Simulation summary

PBEsol gives a neutral tantalum-on-nickel antisite (TaNi) in TaNiGe in P-62m, no. 189 (vs. pure elements, 27 atoms/cell) a defect formation energy of 0.54 eV.

r2SCAN+SOC predicts that a neutral tellurium-on-yttrium antisite (TeY) (next to 3 Ge and 3 Te) in Y8GaGe3Te4 in R-3m, no. 166 (32-atom supercell) has an electronic density of states near the Fermi level (within about 0.4 eV) of 0.365 states/eV per atom.

PBEsol predicts that the (001) surface of Ti2Te in I4/mmm (13.1 Å film) has a work function φ of 4.01 eV.

r²SCAN predicts that a (10-11)-oriented surface of Pd2NiSn4 in R-3m, no. 166 (3.6 Å slab) (remark: doubtful) has an electronic density of states near the Fermi level (within about 0.2 eV) of 0.612 states/eV per atom.

r²SCAN gives Lu substituting for Ba (site 2 of 2) in 6H-BaRuO3 in P63/mmc (1 in 6) a unit-cell parameter a of 5.699 angstrom, a c lattice constant of 13.95 angstrom and a change in cell volume per atom of -0.999 %.

LDA predicts that a (11-20) slab of NaTiS2 (ca. 10 Å thick, outermost sodium exchanged for lithium) (remark: doubtful) has a work function φ of 4.47 eV.

PBEsol gives VIr2Te3Se3 in Cm a net magnetic moment μ of 0.11 μB per atom.

PBEsol gives the neutral argon interstitial (Ar(i)) in Sc3S2 in R-3m, no. 166 (35-atom supercell) an electronic density of states near the Fermi level (within about 0.4 eV) of 0.667 states/eV per atom.

r2SCAN+SOC gives Zr6Zn5In in Immm, no. 71 (remark: doubtful: it includes the strain energy of another functional's geometry) an enthalpy of formation of -0.31 eV atom⁻¹.

r²SCAN predicts that the (10-10) surface of Ni6Cu3Sn2Sb in P-3m1 (7.2 Å film) has a work function φ of 4.65 eV.

SCAN+rVV10 gives a (1 1 0)-oriented surface of VCrRuGa in F-43m, no. 216 (4.2 Å slab) (remark: doubtful) an electronic density of states near the Fermi level (within about 0.2 eV) of 0.650 states/eV per atom, a DOS spin polarization near EF of -21.99 % and a largest on-site spin moment of 3.273 Bohr magnetons.

r²SCAN predicts that Na2LiNb3Rh3In3 in Imm2, no. 44 (remark: doubtful) has an orientationally averaged effective hole mass (harmonic average) of 0.351 m_e.

PET-MAD-S 1.6 (machine-learned potential) gives a boron substitutional on carbon (B(C)) in Zr3V3C in Fd-3m, no. 227 (1 in every 4 substituted) an energy of substitution of 1.33 eV.

SOGGA predicts that a (1 0 1)-oriented surface of Ba4Sr4Ca5 in I4/m, no. 87 (11.0 Å slab) (remark: doubtful: it includes the strain energy of another functional's geometry) has a γ_surf of 0.49 J/m^2.

BEEF-vdW predicts that a (10-10) slab of Fe6Co5Ni (film thickness ~10 Å, {211}-oriented with respect to the parent cubic axes) has a net magnetic moment μ of 2.15 μB per atom.

r²SCAN predicts that Ra2Na3AgSi2S8 in P2, no. 3 has an E_onset (α = 10 μm⁻¹) of 4.189 eV, a R at 589 nm of 14.70 %, an index of refraction at 589 nm of 2.243, an optical extinction coefficient at a wavelength of 589 nm of 0.000, an index of refraction at 193 nm of 2.430 and an optical extinction coefficient at a wavelength of 193 nm of 1.252.

r²SCAN gives a (11-20)-oriented surface of BaLa2Co in P-3m1, no. 164 (10.1 Å slab) a γ_surf of 0.69 J/m^2.

PBEsol gives SrMn2F6 in P-31m, no. 162 an electron effective mass of 0.53 m_e.

PBEsol gives Nb6Mn7 in R-3m, no. 166 a volume of 13.7 Å^3/atom.

PBEsol gives a (11-20)-oriented surface of CsCrSe2 in R-3m, no. 166 (5.8 Å slab) a net magnetic moment μ of 0.54 μB per atom.

r2SCAN+rVV10 gives a nickel substitutional on iridium (Ni(Ir)) in A15 V3Ir (1 in every 8 substituted) an energy of substitution of 1.69 eV.

r²SCAN gives the neutral hydrogen interstitial (H(i)) in YSc4InN6 in P-3m1, no. 164 (36-atom supercell) a computed widest DOS gap near the Fermi level EF of 0.738 eV and a computed ε(lowest unoccupied) − ε(highest occupied) of 0.000 eV.

r²SCAN gives a neutral palladium-site vacancy (VPd) (6-fold site) in Sr3Pd7Si2 in C2/m, no. 12 (vs. pure elements, 36 atoms/cell) a defect formation energy of 1.99 eV.

r²SCAN gives SnGe6Se2S3Te2 in Imm2, no. 44 (remark: doubtful: the cell and its end members may not have kept one structure) a mixing enthalpy with respect to Imm2 SnGe6Se5Te2 and Imm2 SnGe6S5Te2 of 6.066 meV atom⁻¹.